Calculated properties

| compound | symmetry | case | functional | remark | result |
|---|---|---|---|---|---|
| tetragonal indium monotelluride | I4/mcm | applied [100]–[001] shear of +1.5% | PBE | - | average nearest-neighbor distance ⟨d$_{NN}$⟩ 3.048 Å; d$_{min}$(In–first shell) 2.859 Å; maximum distance from In to its first-shell neighbors 3.672 Å |
| Ba$_2$NbSnO$_6$ | I4/m | constrained to the Sr$_2$NbSnO$_6$ lattice | r2SCAN | - | average nearest-neighbor distance ⟨d$_{NN}$⟩ 2.204 Å; ⟨d⟩ from the Ba site to its 8 NNs 2.883 Å |
| HfZr2TiO8 | I-42m | +1.6% uniaxial strain along [001], other dimensions held | PBE | - | average nearest-neighbor distance ⟨d$_{NN}$⟩ 1.988 Å; d$_{min}$(Ti–first shell) 1.862 Å; maximum distance from Ti to its first-shell neighbors 1.862 Å |
| 6H-zinc(II) sulfide | - | under biaxial strain of -4.5% in the (0001) plane, other dimensions fixed | PBE | - | average nearest-neighbor distance ⟨d$_{NN}$⟩ 2.284 Å; d$_{min}$(Zn–first shell) 2.283 Å; maximum distance from Zn to its first-shell neighbors 2.298 Å |
| Re3As2S3 | P-62m | on the lattice of Re3P2S3 | PBEsol | - | average nearest-neighbor distance ⟨d$_{NN}$⟩ 2.394 Å; ⟨d⟩ from the As site to its 14 NNs 2.762 Å |
| LaScO3 | P21/m | on the lattice of LaYO3 | PBEsol | - | average nearest-neighbor distance ⟨d$_{NN}$⟩ 2.163 Å; ⟨d⟩ from the Sc site to its 7 NNs 2.344 Å |
| NbTiS$_4$ | - | two-dimensional crystal, constrained to the NbWS$_4$ lattice | PBE | - | average nearest-neighbor distance ⟨d$_{NN}$⟩ 2.445 Å; thickness d from the bottommost to the topmost atom 3.117 Å; ⟨d⟩ from the Ti site to its 6 NNs 2.441 Å |
| Ta$_3$Mo$_2$CrN$_6$ | P3m1 | under biaxial strain of +1% in the (0001) plane, other dimensions fixed | PBEsol | - | average nearest-neighbor distance ⟨d$_{NN}$⟩ 2.162 Å; d$_{min}$(Ta–first shell) 2.193 Å; maximum distance from Ta to its first-shell neighbors 2.223 Å |
| LaTiO$_3$ (lanthanum titanium trioxide) | P3m1 | constrained to the LaScO$_3$ lattice | PBEsol | - | average nearest-neighbor distance ⟨d$_{NN}$⟩ 2.159 Å; ⟨d⟩ from the Ti site to its 4 NNs 2.078 Å |
| Ga$_2$STe$_2$ | - | two-dimensional crystal, constrained to the Sb$_2$STe$_2$ lattice | PBEsol | - | average nearest-neighbor distance ⟨d$_{NN}$⟩ 2.715 Å; thickness d from the bottommost to the topmost atom 5.969 Å; first-shell ⟨d⟩ at the Ga site 2.764 Å |
| CaMgSi (calcium magnesium silicide) | Pnma | under biaxial strain of -2.25% in the (001) plane, other dimensions fixed | PBEsol | - | average nearest-neighbor distance ⟨d$_{NN}$⟩ 2.804 Å; d$_{min}$(Ca–first shell) 3.038 Å; maximum distance from Ca to its first-shell neighbors 3.384 Å |
| alpha-AuO$_2$F$_6$ | - | under uniaxial strain of -3% in the [100] direction, other dimensions fixed | r2SCAN+D3(BJ) | - | average nearest-neighbor distance ⟨d$_{NN}$⟩ 1.750 Å; d$_{min}$(Au–first shell) 1.914 Å; maximum distance from Au to its first-shell neighbors 1.921 Å |
| KBr (potassium bromide) | Fm-3m | constrained to the KCl lattice | PBEsol | - | average nearest-neighbor distance ⟨d$_{NN}$⟩ 3.124 Å; ⟨d⟩ from the Br site to its 6 NNs 3.124 Å |
| Zn$_4$Ta$_2$O$_9$ | P-3c1 | under biaxial strain of +3% in the (10-10) plane, other dimensions fixed | LDA | doubtful: the result may have an error that comes from the set-up or the analysis | average nearest-neighbor distance ⟨d$_{NN}$⟩ 1.951 Å |
| InGaPAs | P3m1 | -3% uniaxial strain along [0001], other dimensions held | PBEsol | - | average nearest-neighbor distance ⟨d$_{NN}$⟩ 2.424 Å; d$_{min}$(In–first shell) 2.494 Å; maximum distance from In to its first-shell neighbors 2.587 Å |
| Zr$_{10}$Ge$_7$ | P-31m | constrained to the Zr$_{10}$Sn$_7$ lattice | PBEsol | - | average nearest-neighbor distance ⟨d$_{NN}$⟩ 2.851 Å; first-shell ⟨d⟩ at the Ge site 3.121 Å |
| Ta$_2$As$_3$P | Cm | under uniaxial strain of +2% in the [001] direction, other dimensions fixed | PBEsol | - | average nearest-neighbor distance ⟨d$_{NN}$⟩ 2.576 Å; d$_{min}$(As–first shell) 2.426 Å; maximum distance from As to its first-shell neighbors 2.986 Å |
| Ga2PAs | P-4m2 | +1% biaxial strain in the (100) plane, other dimensions held | PBEsol | - | average nearest-neighbor distance ⟨d$_{NN}$⟩ 2.408 Å; d$_{min}$(As–first shell) 2.444 Å; maximum distance from As to its first-shell neighbors 2.452 Å |
| MnCuZnAl | P4mm | applied [100]–[001] shear of +3.38% | PBE | - | average nearest-neighbor distance ⟨d$_{NN}$⟩ 2.572 Å; d$_{min}$(Mn–first shell) 2.559 Å; maximum distance from Mn to its first-shell neighbors 2.763 Å |
| VC$_2$ | P6/mmm | constrained to the VB$_2$ lattice | PBE | - | average nearest-neighbor distance ⟨d$_{NN}$⟩ 1.922 Å; ⟨d⟩ from the C site to its 3 NNs 1.731 Å |
| Hf$_2$VTiN$_4$ | Cmmm | constrained to the Hf$_2$ZrTiN$_4$ lattice | PBEsol | - | average nearest-neighbor distance ⟨d$_{NN}$⟩ 2.219 Å; ⟨d⟩ from the V site to its 6 NNs 2.237 Å |
| GaScBAs$_3$ | P6$_3$mc | constrained to the GaAlBAs$_3$ lattice | PBE+D3(BJ) | - | average nearest-neighbor distance ⟨d$_{NN}$⟩ 2.456 Å; first-shell ⟨d⟩ at the Sc site 2.642 Å |
| Ag$_8$SnSe$_6$ | Pmn2$_1$ | applied [010]–[001] shear of +5.4% | PBE | - | average nearest-neighbor distance ⟨d$_{NN}$⟩ 2.607 Å; d$_{min}$(Ag–first shell) 2.557 Å; maximum distance from Ag to its first-shell neighbors 3.750 Å |
| Pt5HgP | P4/mmm | +3.6% biaxial strain in the (001) plane, other dimensions held | PBE | - | average nearest-neighbor distance ⟨d$_{NN}$⟩ 2.619 Å; d$_{min}$(Pt–first shell) 2.503 Å; maximum distance from Pt to its first-shell neighbors 3.007 Å |